Calculations on a Cu adatom on S-covered Cu(100) (θ = 0.25 ML) with transition-state theory on RPBE with r2SCAN+rVV10's prefactor (remark: not checked against measurements; the added element's arrangement is assumed) yield a rate per path of hopping in the easiest direction (25 °C) of 7.9 s⁻¹, a rate per path of hopping in the easiest direction (100 °C) of 1900 s⁻¹, a rate per path of hopping in the easiest direction (250 °C) of 940000 s⁻¹ and a rate per path of hopping in the easiest direction (400 °C) of 3e+07 s⁻¹.